Calculated properties

Crystal; Case; Functional; Reverse E_a relative to isolated adsorbed products [eV]; Energy of the activated complex relative to the reactant in the gas phase [eV]
the reaction N2O* → NO* + N* on Mo(110) precovered with 2.7 CH2CHCH2 per nm²; 1.12 nm² cell; RPBE//rev-vdW-DF2; 2.25; -1.52